| Formula | Symmetry | Functional | Remark | Magnetic moment [μ_B/atom] |
|---|---|---|---|---|
| TiTl₂Si₃O₉ | P6₃/m | DFT-r2SCAN | - | 0.00 |
| KCu2Se2 | I4/mmm | r²SCAN+rVV10 | - | 0.00 |
| cuprous aluminate (CuAlO₂) | P6₃/mmc | r²SCAN+U | - | 0.00 |
| V₁₀SrO₁₅ | Cmce | r²SCAN+U | the magnetic order is undecided | 0.00 |
| Nb₁₉Ge₅ | Pmmm | DFT-r2SCAN | - | 0.00 |
| BaC6Te | R3c | DFT-r2SCAN | - | 0.00 |
| MgNaAs | P4/nmm | r²SCAN+rVV10 | - | 0.00 |
| thallium(I) orthovanadate (Tl₃VO₄) | Imm2 | r²SCAN+rVV10 | - | 0.00 |
| PtPd₄Li₅ | P6̄m2 | DFT-r2SCAN | - | 0.00 |
| Mn₅SiO₁₂ | Cmmm | r²SCAN+U | - | 0.00 |
| rock-salt HfC | Fm-3m | r²SCAN+rVV10 | - | 0.00 |
| MgCu2-type V₂Zr | - | DFT-PBEsol | - | 0.00 |
| ilmenite-type TiSnO3 | R-3 | r²SCAN+rVV10 | - | 0.00 |
| Cu2CdGeSe3S | Cm | DFT-r2SCAN | - | 0.00 |
| SrBi2O4 | C2/m | DFT-r2SCAN | - | 0.00 |
| Co₃Ca₂SrN₃ | Cmmm | DFT-r2SCAN | - | 0.00 |